Calculations on an iron atom occupying a ruthenium lattice site in cubic RuMgCaH₆ (#216) (1 in 4) with DFT-HSE06 yield a lattice constant a of 6.841 Å, a mean distance from the doped site to its 6 nearest neighbours of 1.590 Å and a change in volume per atom of -2.240 %.